Computed values

orthorhombic gallium tantalate (Pna2_1, no. 33), (010) surface, 9.3-Å-thick slab / PET-MAD-S 1.6 (machine-learned potential) / surface energy 1.78 J/m2
monoclinic BiScSr2O6 (P2_1/c, no. 14), (010) surface, 8.7-Å-thick slab / HSE06 / surface energy 1.19 J/m2
tetragonal RhScLaSi2 (I-4m2, no. 119), (100) surface, 6.2-Å-thick slab / HSE06 (remark: doubtful: it includes the strain energy of another functional's geometry) / surface energy 1.68 J/m2
Sn3Sb2As (I4/mmm), (100) surface, 8.5 Å film / PBEsol / surface energy 0.45 J/m2
NbW5Mo4 (P4/mmm), (110) surface, 4.5 Å film / r2SCAN+SOC (remark: doubtful: it includes the strain energy of another functional's geometry) / surface energy 3.10 J/m2
IrSn4 (Ccce), (010) surface, 5.7 Å film / HSE06 (remark: doubtful: it includes the strain energy of another functional's geometry) / surface energy 0.62 J/m2
cubic BiPdTe (P2_13, no. 198), (001) surface, 10.0-Å-thick slab / r2SCAN+SOC (remark: doubtful: it includes the strain energy of another functional's geometry) / surface energy 0.41 J/m2
orthorhombic AgSrBa2 (Pnma, no. 62), (100) surface, 8.5-Å-thick slab / r2SCAN+SOC / surface energy 0.43 J/m2
tetragonal Al5Ni2PtCo2 (P4/mmm, no. 123), (110) surface, 8.0-Å-thick slab / r2SCAN+rVV10 / surface energy 2.17 J/m2
tetragonal IrSrGe3 (I4mm, no. 107), (100) surface, 6.7-Å-thick slab / PBEsol / surface energy 1.03 J/m2
tetragonal ZrPdSb2 (P4/nmm, no. 129), (100) surface, 8.5-Å-thick slab / r2SCAN+SOC (remark: doubtful: it includes the strain energy of another functional's geometry) / surface energy 0.98 J/m2
orthorhombic AlZn2NO2 (Cmc2_1, no. 36), (100) surface, 4.7-Å-thick slab / PBEsol / surface energy 0.95 J/m2
monoclinic Ga2AgPd8 (C2/m, no. 12), (110) surface, 7.6-Å-thick slab / r2SCAN / surface energy 1.57 J/m2
InBi (Pmmn), (010) surface, 8.5 Å film / HISS+SOC (remark: doubtful: it includes the strain energy of another functional's geometry) / surface energy 0.33 J/m2
monoclinic CuGe2P3 (Cc, no. 9), (010) surface, 5.7-Å-thick slab / r2SCAN+D3(BJ)-ATM / surface energy 1.08 J/m2
tetragonal Zn2Cu4Ca (I4/mmm, no. 139), (101) surface, 3.9-Å-thick slab / HSE12s (remark: doubtful: it includes the strain energy of another functional's geometry) / surface energy 1.15 J/m2